Calculations on a surface Hf atom (bonded to 5 O, and to Cl of the adsorbate; 0.9 Å below the adsorbate-free surface's top heavy atom; Hf-O 1.97 to 2.45 Å, Hf-adsorbate Cl 2.76 Å; one of 2 alike) beside reacted Si2Cl6 (split into Cl4Si2 (on O) and 2 × Cl (on Hf)) on bare, unpassivated (001) surface of the monoclinic polymorph of HfO₂ (0.95 nm⁻² coverage) with r2SCAN on r2SCAN+rVV10 geometries (remark: the surface is metastable, as it has a lower form; other products may be lower) yield a Bader atomic charge q(Hf) in the electronic ground state of 2.57 e, a Bader charge of Hf with the core hole (hole charge included) of 2.70 e and a range of initial-state Hf 4f7/2 core-level shifts among like atoms (max − min) of 0.07 eV.